Computed values

Compound & Space group & System & Method & Remark & Result \\
\hline
gas-phase reaction CH2CHOH → CH2CHO + H & - & - & r2SCAN+rVV10//PBE0-D3(BJ) & not checked against measurements & reaction enthalpy at 298 K 333.5 kJ/mol \\
Σ11 (441)/(-2-25)[1-10] asymmetric tilt grain boundary in CsCl-type IrAl & - & - & r2SCAN meta-GGA & - & closest Al-Al approach 2.83 angstrom; shortest Al–Ir interatomic distance 2.34 angstrom; closest Ir-Ir approach 2.56 angstrom \\
Ta in place of one Mo atom 2.3 Å below the Mo/Si-terminated tetragonal MoSi2(110) surface & - & - & BEEF-vdW on rescaled rev-vdW-DF2 geometries & the same calculation in rev-vdW-DF2 missed its lab check on pure metals & ΔE_sub (Ta from Ta(s), Mo to Mo(s)) 0.46 eV; E_seg (vs. equivalent site 4.6 Å deep, negative when this site is preferred) 0.00 eV \\
clean GaN(000-1)-2×2 with Ga adatoms & - & reaction NH3(g) → NH2* + H* (dissociative adsorption; NH2 goes to the Ga adatom and H to the N rest atom) at an adatom and the nearest rest atom (bare Ga and bare N), 1.05 nm² cell & r2SCAN+rVV10 & - & N-Ga bond length of the newly formed bond in the product 1.84 angstrom; H-N bond length of the newly formed bond in the product 1.02 angstrom \\
diamond-cubic Ge & Fd-3m & S on Ge's site, neutral & r2SCAN + T-matrix and Boltzmann transport & this method missed its lab check; rough, as its electronic state depends on the k-points; sensitive to a small gap between the defect's levels & lattice contribution to the thermal conductivity at 300 K with 1 × 10¹⁷ defects per cm³ 60.3 W/(m·K); lattice thermal conductivity κL (300 K, 1e18 defects/cm³) 59.4 W/(m·K); phonon thermal conductivity at 300 K and a defect density of 1 × 10¹⁹ cm⁻³ 53.0 W/(m·K); lattice contribution to the thermal conductivity at 300 K with 1 × 10²⁰ defects per cm³ 32.5 W/(m·K); phononic thermal conductivity at 300 K with 1 × 10²¹ defects per cubic centimetre 11.5 W/(m·K) \\
SiH₃SiHSiH₃ adsorbed on the Co/Si termination of CoSi(100) & - & - & r2SCAN+rVV10//rev-vdW-DF2 & the same calculation in rev-vdW-DF2 missed its lab check; the slab's lower magnetic state isn't used & reaction energy of formation from gaseous SiH₄ and gaseous H₂ -3.95 eV \\
hexagonal Be(10-10) slab & P6₃/mmc, no. 194 & topmost Be site, optimized 1×1 slab, 15.7 Å thick, cut between layers with spacing d = 1.31 Å & r2SCAN meta-GGA & - & atomic displacement along the outward surface normal from the bulk-truncated position -0.15 angstrom; magnitude of the lateral shift from the unrelaxed bulk position 0.00 angstrom; nearest-neighbour Be-Be distance 2.169 angstrom \\
cyclo[C(CH2CH3)(O)CHCHCHCH] adsorbed on Rh(211) & - & - & RPBE//rev-vdW-DF2 & the same calculation in rev-vdW-DF2 missed its lab check & formation energy taking CH₄(g), H₂O(g) and H₂(g) as reference states 8.30 eV \\
bcc Mo(110)/N-terminated rocksalt TiN(111)/bcc Mo(110) heterostructure with a TiN thickness of 15 atomic planes & - & stack given from the bottom up, 10/9/10 in-plane cell matching, maximum strain 0.9%, parallel close-packed rows & r2SCAN meta-GGA & this method missed its lab check; an idealized interface & Wad between the TiN and the upper Mo 4.58 J/m2 \\
pair of bare Cu(111) and, as its reference, amorphous HfO₂ with 6.7 OH/nm² & - & initial uptake of MoO2Cl2 after the inhibitor butylphosphonic acid (100 Pa; a layer with a one-molecule gap in each cell wherever it stays), p_precursor = 10 Pa & transition-state theory on r2SCAN+rVV10 (no better than guessing on published processes) & this method missed its lab check on sticking probabilities; first steps on ideal surfaces, not a film's selectivity; one patch of a glass that a learned potential made; the limits are for a further step that takes 1 s or no time; this approach missed its lab check on selectivity; uptake on Cu(111) is rough; uptake on HfO2 is rough & lower limit of log_10[R_uptake(Cu(111))/R_uptake(HfO₂)] at 250 °C -8.3; lower limit of log_10[R_uptake(Cu(111))/R_uptake(HfO₂)] at 400 °C -10.2; lower limit of log_10[R_uptake(Cu(111))/R_uptake(HfO₂)] at 550 °C -10.9; upper bound for the uptake rate on Cu(111) relative to that on HfO₂, as log10, at 250 °C -2.1; upper bound for the uptake rate on Cu(111) relative to that on HfO₂, as log10, at 400 °C -1.5; upper bound for the uptake rate on Cu(111) relative to that on HfO₂, as log10, at 550 °C -1.1 \\
Br-covered Cu(100) (3.9 Br atoms per nm² on the terrace) & - & etch step *CuBr + *Br → CuBr2(g) (the Cu is an adatom, and takes Br from the terrace), 1.01 nm^2 surface supercell & r2SCAN+rVV10 & the open-shell product is less sure & ΔZPE of reaction with the products at infinite separation -0.01 eV \\
beta-Ga₂O₃ & C2/m, no. 12 & fluorine interstitial defect (Fᵢ), defects of charge -1 at 1×10²⁰ cm⁻³, 300 K, single-mode relaxation time approximation, no scattering by free electrons or holes & r2SCAN + T-matrix and Boltzmann transport & this method missed its lab check on dopants that give free carriers; the defect's scattering is probably a little low & phonon frequency at 50% cumulative lattice thermal conductivity 2.1 THz; phonon mean-free-path threshold below which 50% of heat conduction occurs 89 nm \\
short-circuited SrRuO₃/BaTiO₃/SrRuO₃ (001) capacitor with a tetragonal P4mm film and SrO-terminated electrodes & - & 17 cation planes thick, ending in TiO2, cubic perovskite SrRuO3 strained to fit the film, abrupt single-domain model, with Hf in place of all the outermost cations at its top interface, polarized toward the top interface, at the interface that the polarization points away from & r2SCAN+rVV10 & not checked against measurements & areal density of Ti(film)–Sr(electrode) contacts 25.4 per nm²; closest Ti(film)···Sr(electrode) contact 3.40 angstrom; ⟨d⟩ of Ti(film)–Sr(electrode) contacts 3.40 angstrom; areal density of Ba(film)–Sr(electrode) contacts 6.4 per nm²; closest Ba(film)···Sr(electrode) contact 3.90 angstrom; ⟨d⟩ of Ba(film)–Sr(electrode) contacts 3.90 angstrom \\
GaAs(110) slab with each top Ga terminated by a single OH and each top As by a single H & - & Si atom (in C3H9Si; bonded to 3 C, and to O of the surface) of the adsorbed product of the step O-H* + SiMe3(NMe2) → O-SiMe3* + HNMe2, surface concentration Γ = 0.74 nm⁻² & r2SCAN on r2SCAN+rVV10 geometries & the surface is metastable, as it has a lower form; the product may have lower forms & ground-state q_Bader(Si) 2.92 e; Bader charge on core-ionised Si, counting the hole's positive charge 2.25 e; Bader electrons gained by the adsorbate upon core-hole creation (overestimates the charge transfer) 0.24 \\
OH- and NH-terminated β-Si₃N₄(0001) (6.0 OH/nm², 6.0 NH/nm²) & - & tricarbonyl(trimethylenemethane)ruthenium adsorbed on a full inhibitor layer of (dimethylamino)trimethylsilane (bound by SiMe3(NMe2) + H* → SiC3H9* + C2H7N; 2.0 per nm²), less one molecule per cell,, lateral cell area 1.50 nm², under 10 Pa of gas & transition-state theory on ωB97M-V//r2SCAN+rVV10 & not checked against measurements; the slab has a lower form; with estimated vibrations & lg θeq for molecular adsorption at 250 °C, with no reactions considered -7.1 \\
gas-phase dissociative electron attachment e⁻ + WCl5(OEt) → WCl5⁻ + OEt & - & - & B2GP-PLYP-D3(BJ)//ωB97X-D3(BJ) & not checked against measurements; a structure keeps a stray imaginary mode & thermochemical threshold at 0 K -0.14 eV \\